Calculated properties

With PW6B95-D3(BJ)//ωB97X-D3(BJ) (ωB97X-V for some structures), we obtain for the product complex for the gas-phase ligand-exchange reaction RuHF4 + AlH3 → RuH2F3 + AlH2F (on the quartet potential energy surface) (remark: not checked against measurements) a H − H(separated reactants) at 298 K of -207.5 kJ/mol. Calculations on Si on Pt's site in PtAl2 in Fm-3m with PBEsol on r2SCAN geometries (remark: not checked against measurements) yield a heat of solution of silicon (references: bulk Si and bulk Pt) of 1.88 eV. Calculations on a shorted capacitor of polar (Pca21) Hf0.5Zr0.5O2 (001) between O-ended RuO2(100) electrodes (8 cation planes thick, ordered alloy, rutile RuO2 strained to fit the film, abrupt single-domain model, polarization counted from cubic fluorite, with 1/2 O added for each outermost cation at its top interface, polarized toward the top interface) with r2SCAN+rVV10 (remark: not checked against measurements) yield an out-of-plane electric field in the film (negative when opposite to the polarization) of 2.6 MV/cm. With r2SCAN+rVV10, we obtain for the reaction In-O + HBr → In-Br + H-O of one molecule with one In-O bond in In2O3 in the amorphous state (attack at the In of one InO6 unit, on a typical 2.23 Å bond whose leaving O is shared by 4 In at 101°, 103° and 114° to it) (remark: this method missed its lab check on reaction energies; a learned potential made the glass; other bonds change too; the search is unsure in glasses with a metal; the molecule falls apart with no barrier; the attacked bond doesn't fully break; the gap nearly closes, so one determinant may be unreliable) a reaction Gibbs energy at 25 °C and 1 bar partial pressure of each gas of 2.17 eV, a reaction Gibbs energy at 400 °C and 1 bar partial pressure of each gas of 2.80 eV and a reaction Gibbs energy at 900 °C and 1 bar partial pressure of each gas of 3.63 eV. With PBEsol on r2SCAN geometries, we obtain for Si_i in amorphous Ni50Zr50 (optimized from starting points in the largest free-volume pockets, avg. over sites) (remark: not checked against measurements; a learned potential made the glass) a solution energy relative to bulk Si of -1.33 eV and a saddle-point energy of the lowest-barrier hop relative to bulk Si of -0.57 eV. Calculations on one impact of a neutral 25 eV Ne atom on α-quartz SiO2(0001), bare and closed by Si–O–Si bridges (incident along the normal, aimed at a point 0.1 Å from the highest Si atom, on a line that passes 1.57 Å from O at the top and 1.51 Å from O 0.1 Å below the top, slab at 0 K, depths below the host's highest atom, negative above it) with r2SCAN molecular dynamics (remark: one trajectory, not a mean) yield a rise in potential energy 36.2 fs into the simulation of 9.10 eV, a rise in potential energy 44.9 fs into the simulation of 11.10 eV, a rise in potential energy 85.2 fs into the simulation of 9.90 eV and a rise in potential energy 253.5 fs into the simulation of 5.85 eV. With r2SCAN+rVV10//rev-vdW-DF2, we obtain for SiHI3 adsorbed on the Si-terminated HfSi(210) surface (b < c < a) (remark: the same calculation in rev-vdW-DF2 missed its lab check; an adsorbate has partly split; some starts fell apart, so it may be short-lived) an adsorption energy, with more negative values meaning stronger binding of -2.50 eV and a formation energy referenced to gas-phase HI, SiH4 and H2 of -4.61 eV. Calculations on Ti substituting for Si at the coincidence interface of tetragonal WSi2(110) with Ta-terminated WC-type TaN(0001) (on the most open Si position, 1 solute per 0.71 nm², 4:9 surface-cell ratio, 0.2° in-plane rotation, TaN under 3.1% and 2.3% strain) with DFT-r2SCAN (remark: not checked against measurements; an idealized interface, with no sites tried inside the TaN) yield a segregation energy relative to a substitutional site in bulk WSi2 (negative = favorable segregation) of -1.08 eV.